Simulation summary

Within r²SCAN, a Zn atom (bonded to 4 O; 2.41 Å from the defect) at interstitial H (charge -1; as a hydroxyl; nearest metals Zn at 2.3 Å, Zn at 2.4 Å, In at 2.5 Å, Ga at 2.6 Å and Ga at 2.8 Å) in amorphous In-Ga-Zn oxide (In:Ga:Zn = 1:1:2) (remark: such values missed their lab check; a learned potential made the glass; it may ionize in a larger cell; metals trap two of the electrons, and in HSE06 such forms are almost never as stable as charge +1) is found to have a nuclear quadrupole coupling constant C_Q of ⁶⁷Zn of 17.8 MHz and a η (EFG) of 0.71.
A Zn atom (bonded to 4 O at 1.97 to 2.00 Å) in amorphous InGaZnO_x (In/Ga/Zn molar ratio 1/1/4) (defect-free, quenched sample 4) was studied in HSE06 on r2SCAN geometries (remark: such values missed their lab check; a learned potential made the glass), where its nuclear quadrupole coupling constant C_Q of ⁶⁷Zn equals 22.8 MHz.
A Zn atom (bonded to 4 O at 1.88 to 2.03 Å) in low-density amorphous InGaZnO4 (4.75 g/cm³) (defect-free, quenched sample 6) was studied in LAK on r2SCAN geometries (remark: such values missed their lab check; a learned potential made the glass; the sign means little, as η is near 1), where its nuclear quadrupole coupling constant C_Q of ⁶⁷Zn equals -17.4 MHz.
A Zn atom (bonded to 4 O at 1.90 to 2.07 Å) in amorphous InGaZnO_x (In/Ga/Zn molar ratio 1/3/2) (defect-free, quenched sample 2) was studied in LAK on r2SCAN geometries (remark: such values missed their lab check; a learned potential made the glass), where its nuclear quadrupole coupling constant C_Q of ⁶⁷Zn equals -22.0 MHz.
Within r²SCAN, a Zn atom (bonded to 4 O; 2.94 Å from the defect) at interstitial H (charge +1; as a hydroxyl; nearest metals Zn at 2.4 Å, Zn at 2.4 Å, Zn at 2.5 Å, Ga at 2.6 Å and Ga at 2.7 Å) in amorphous Ga-Zn oxide (Ga:Zn = 1:1) (remark: such values missed their lab check; a learned potential made the glass; includes a lasting rearrangement of the glass) is found to have a nuclear quadrupole coupling constant C_Q of ⁶⁷Zn of 20.6 MHz and a η (EFG) of 0.71.
A Zn atom (bonded to 4 O; 3.62 Å from the defect) at an O vacancy (charge +2; the missing O was bonded to 3 In and 1 Zn; nearest metals Zn at 1.7 Å, In at 2.6 Å, In at 2.7 Å, In at 2.8 Å and Zn at 3.2 Å) in In-Zn-O in the amorphous phase (In:Zn at. ratio 1:3) was studied in r²SCAN (remark: such values missed their lab check; a learned potential made the glass; includes a lasting rearrangement of the glass), where its nuclear quadrupole coupling constant C_Q of ⁶⁷Zn equals 17.3 MHz and its η (EFG) equals 0.86.
Within LAK on r2SCAN geometries, a Zn atom (bonded to 4 O; 3.75 Å from the defect) at an O vacancy (charge +2; the missing O was bonded to 4 Zn; nearest metals Zn at 2.2 Å, Zn at 2.3 Å, Zn at 2.5 Å, Zn at 2.6 Å and Zn at 2.7 Å) in amorphous In-Ga-Zn oxide (In:Ga:Zn = 1:3:6) (remark: such values missed their lab check; a learned potential made the glass) is found to have a nuclear quadrupole coupling constant C_Q of ⁶⁷Zn of -17.4 MHz.
A Zn atom (bonded to 4 O; 4.00 Å from the defect) at an O vacancy (charge +2; the missing O was bonded to 2 In and 1 Zn; nearest metals In at 2.1 Å, In at 2.4 Å, Zn at 2.7 Å, Ga at 3.1 Å and Zn at 3.4 Å) in amorphous InGaZnO_x (In/Ga/Zn molar ratio 2/1/2) was studied in r²SCAN (remark: such values missed their lab check; a learned potential made the glass), where its nuclear quadrupole coupling constant C_Q of ⁶⁷Zn equals 27.1 MHz and its η (EFG) equals 0.52.
Within LAK on r2SCAN geometries, a Zn atom (bonded to 3 O; to 4 O without the defect; 3.22 Å from the defect) at an O vacancy (charge 0; the missing O was bonded to 1 In, 1 Ga and 1 Zn; nearest metals Zn at 1.5 Å, Ga at 1.7 Å, In at 2.7 Å, Zn at 3.2 Å and Zn at 3.4 Å) in amorphous InGaZnO_x (In/Ga/Zn molar ratio 5/1/6) (remark: such values missed their lab check; a learned potential made the glass; it may ionize in a larger cell) is found to have a nuclear quadrupole coupling constant C_Q of ⁶⁷Zn of 50.8 MHz.
A Zn atom (bonded to 5 O at 1.97 to 2.09 Å) in amorphous In-Ga-Zn oxide (In:Ga:Zn = 2:1:1) (defect-free, quenched sample 4) was studied in HSE06 on r2SCAN geometries (remark: such values missed their lab check; a learned potential made the glass), where its nuclear quadrupole coupling constant C_Q of ⁶⁷Zn equals 21.6 MHz.
Within HSE06 on r2SCAN geometries, a Zn atom (bonded to 4 O; 3.60 Å from the defect) at an O vacancy holding one H (charge -1; as H on metal; the missing O was bonded to 1 Ga and 3 Zn; nearest metals Zn at 1.5 Å, Zn at 1.6 Å, Zn at 1.8 Å, Zn at 2.0 Å and Zn at 3.3 Å) in amorphous Ga-Zn oxide (Ga:Zn = 1:2) (remark: such values missed their lab check; a learned potential made the glass; metals trap two of the electrons, and in HSE06 such forms are almost never as stable as charge +1) is found to have a nuclear quadrupole coupling constant C_Q of ⁶⁷Zn of -22.9 MHz.
A Zn atom (bonded to 4 O at 1.93 to 2.01 Å) in amorphous In-Ga-Zn oxide (In:Ga:Zn = 1:2:1) (defect-free, quenched sample 1) was studied in r2SCAN with semicore states (remark: such values missed their lab check; a learned potential made the glass), where its nuclear quadrupole coupling constant C_Q of ⁶⁷Zn equals -16.3 MHz.
A Zn atom (bonded to 4 O at 1.94 to 2.06 Å) in amorphous InGaZnO_x (In/Ga/Zn molar ratio 4/2/3) (defect-free, quenched sample 3) was studied in HSE06 on r2SCAN geometries (remark: such values missed their lab check; a learned potential made the glass), where its nuclear quadrupole coupling constant C_Q of ⁶⁷Zn equals 27.8 MHz.
A Zn atom (bonded to 4 O at 1.85 to 2.13 Å) in amorphous In-Ga-Zn oxide (In:Ga:Zn = 2:2:1) (defect-free, quenched sample 1) was studied in r2SCAN with semicore states (remark: such values missed their lab check; a learned potential made the glass), where its nuclear quadrupole coupling constant C_Q of ⁶⁷Zn equals 35.3 MHz.
A Zn atom (bonded to 3 O; 3.35 Å from the defect) at interstitial H (charge +1; as a hydroxyl; nearest metals Zn at 2.4 Å, Zn at 2.6 Å, Zn at 2.6 Å, In at 2.7 Å and In at 2.8 Å) in amorphous In-Zn oxide (In:Zn = 1:2) was studied in LAK on r2SCAN geometries (remark: such values missed their lab check; a learned potential made the glass), where its nuclear quadrupole coupling constant C_Q of ⁶⁷Zn equals 54.1 MHz.
Within LAK on r2SCAN geometries, a Zn atom (neighbours O at 1.91, 1.96 and 2.00 Å; H at 1.70 Å; nearest metal Zn at 2.84 Å; 1.7 Å from the defect) at an O vacancy holding two H (charge +2; as one H on metal and a hydroxyl; the missing O was bonded to 1 In and 3 Zn; nearest metals Zn at 1.9 Å, Zn at 2.2 Å, In at 2.3 Å, Zn at 2.8 Å and Zn at 3.1 Å) in In-Zn-O in the amorphous phase (In:Zn at. ratio 1:5) (remark: such values missed their lab check; a learned potential made the glass; the sign means little, as η is near 1) is found to have a nuclear quadrupole coupling constant C_Q of ⁶⁷Zn of 12.2 MHz and a η (EFG) of 0.89.
A Zn atom (bonded to 4 O at 1.91 to 2.03 Å) in In-Zn-O in the amorphous phase (In:Zn at. ratio 1:1) (defect-free, quenched sample 2) was studied in r²SCAN (remark: such values missed their lab check; a learned potential made the glass), where its nuclear quadrupole coupling constant C_Q of ⁶⁷Zn equals -13.3 MHz and its η (EFG) equals 0.71.
Within r²SCAN, a Zn atom (bonded to 4 O at 1.90 to 2.07 Å) in amorphous In-Ga-Zn oxide (In:Ga:Zn = 3:1:2) (defect-free, quenched sample 7) (remark: such values missed their lab check; a learned potential made the glass) is found to have a nuclear quadrupole coupling constant C_Q of ⁶⁷Zn of 9.8 MHz and a η (EFG) of 0.13.